Compound	Space group	Theory	Hole mass (along b) [m_e]
Ba2CeF8	C2/m	r2SCAN	9.2